- tetragonal Ce₂AsO₂ [I4/mmm]: DFT-PBEsol calculated density 7.219 g/cm³, average nearest-neighbour interatomic distance 2.482 angstrom, a 3.831 angstrom, lattice constant c 12.13 angstrom, ⟨d⟩ from the As site to its 22 NNs 3.569 angstrom
- tetragonal InNbO₄ [I4₁md], under 15 GPa: DFT-PBEsol calculated density 6.558 g/cm³, average nearest-neighbour interatomic distance 1.945 angstrom, d_min(In–any atom) 2.021 angstrom